Computed values

When a V_O-N_O pair in monoclinic gallia (on O bonded to 4 Ga at 2.01 Å on average and O bonded to 4 Ga at 2.01 Å on average, magnetization 1 μB per cell at charge +2 and 0 μB per cell at charge +1, not the lowest-energy form at charge +2) is calculated with HISS (remark: such barriers missed their lab check, and real ones can be far lower), the classical activation energy for electron capture at charge +2, from the CC diagram is 0.81 eV and the electron capture barrier from Marcus theory (initial charge state +2) is 0.58 eV.

When a N_i center in wurtzite aluminium nitride [P63mc] (net spin moment: 2 μB for charge +1, 1 μB for charge 0) is calculated with r²SCAN (remark: from an extrapolated curve; such barriers missed their lab check, and real ones can be far lower), the classical activation energy for electron capture at charge +1, from the CC diagram is 1.26 eV.

When a Pt_C center in cubic diamond (carbon) (net spin moment: 0 μB for charge +2, 1 μB for charge +1) is calculated with DD-r²SCAN (remark: such barriers missed their lab check, and real ones can be far lower), the classical thermal barrier for hole capture from the 1D configuration-coordinate model, starting charge state +1 is 1.15 eV and the hole capture barrier from Marcus theory (initial charge state +1) is 0.92 eV.

When a C_O center in hafnium dioxide [Pca21] (O sublattice position coordinated by 4 Hf atoms, mean separation 2.18 Å, total spin magnetization 1 μB (charge state +5), 0 μB (charge state +4)) is calculated with HISS (remark: it has rearranged away from the named sites; one charge is never the lowest (negative U); an unsure charge correction; a lower structure may be missing; such barriers missed their lab check, and real ones can be far lower), the classical activation energy for electron capture at charge +5, from the CC diagram is 1.87 eV, the electron capture barrier from Marcus theory (initial charge state +5) is 1.33 eV, the classical thermal barrier for hole capture from the 1D configuration-coordinate model, starting charge state +4 is 0.04 eV and the hole capture barrier from Marcus theory (initial charge state +4) is 0.02 eV.